First-principles data

At the DFT (LDA) level, In3B2PAs4 (Imm2) shows a density of states N(E) averaged over approximately EF ± 0.2 eV of 0.049 states/eV per atom.